1. non-crystalline InGaZnO₄, Zn atom (bonded to 4 O at 1.87 to 2.00 Å), undefected host, quenched structure no. 2: HSE06 on r²SCAN geometries (remark: such values missed their lab check; a learned potential made the glass) C_Q(⁶⁷Zn) -24.3 MHz